{"compound": "stannite Cu2Se4SnZn", "system": "silicon-on-copper substitution (Si_Cu), 12.5% Si doping", "method": "PBEsol", "calculated energy gap between occupied and unoccupied states [eV]": 0.000}